Simulation summary

compound & space group & case & method & remark & DOS within ~0.2 eV of E$_{F}$ [states/eV per atom] \\
\hline
L12 TaRh3 & Pm-3m & (111) surface, 8.9 Å film & optPBE-vdW & - & 1.039 \\
(110) InAgIrMg surface & F$\bar{4}$3m & d$_{slab}$ = 6.8 Å & HSE06 hybrid DFT & doubtful & 0.394 \\
(010) Zn$_{2}$PdLaSi surface & Imm2 & d$_{slab}$ = 8.6 Å & HISS & doubtful & 0.394 \\
(11$\bar{2}$0) Bi$_{2}$AsS surface & R$\bar{3}$m & d$_{slab}$ = 8.0 Å & HSE12s+SOC & - & 0.378 \\
(11$\bar{2}$0) Al$_{2}$NiPd$_{3}$Zr$_{2}$ surface & P3m1 & d$_{slab}$ = 6.3 Å & HSE06 hybrid DFT & - & 0.630 \\
Ni$_{2}$Si & - & (100)-oriented film, roughly 8 Å in thickness, outermost Ni sites occupied by Pt & DFT-LDA & - & 0.371 \\
Au8ZnAl2 & P-1 & (100) surface, 9.0 Å film & r2SCAN meta-GGA & doubtful: the cells may differ in a second way, such as a distortion that only some of them made, so their differences needn't come from the stated change & 0.272 \\
(10$\bar{1}$0) LaBaTe$_{2}$ surface & R$\bar{3}$m & d$_{slab}$ = 5.4 Å & r2SCAN meta-GGA & - & 0.682 \\
(0001) SnPt$_{3}$ surface & P6$_{3}$/mmc & d$_{slab}$ = 9.2 Å & MS-PBEl & - & 0.743 \\
Cu$_{5}$Pd & Cmmm & - & optB88-vdW & - & 0.293 \\
LaSrSi$_{4}$ & I$\bar{4}$m2 & - & r²SCAN+SOC & - & 0.295 \\
ordered InP$_{0.4}$Sb$_{0.6}$ & Immm & - & r²SCAN+SOC & - & 0.498 \\
(010) In$_{2}$Rh$_{3}$Mg surface & Cmmm & d$_{slab}$ = 20.1 Å & DFT-LDA & - & 0.403 \\
(100) Zn$_{4}$Pd$_{2}$Y surface & P4$_{2}$/mnm & d$_{slab}$ = 11.0 Å & HSE06 hybrid DFT & - & 0.381 \\
(010) MoVO$_{5}$ surface & Cm & d$_{slab}$ = 9.3 Å & r2SCAN meta-GGA & - & 0.340 \\
(001) InAu surface & Cmcm & d$_{slab}$ = 12.8 Å & DFT (PBEsol) & doubtful & 0.367 \\